DFT results

SiTeO5 (space group Pna21); r²SCAN+rVV10; net magnetic moment: 0.00 μB/atom
manganese iridium aluminum boride MnIr6AlB (space group F-43m, No. 216); DFT-r2SCAN; net magnetic moment: 0.00 μB/atom
AlGeN3Zn (space group I-42d, No. 122); DFT-r2SCAN; net magnetic moment: 0.00 μB/atom
copper titanium fluoride CuTiF6 (space group P-1, No. 2); r²SCAN+U; net magnetic moment: 0.00 μB/atom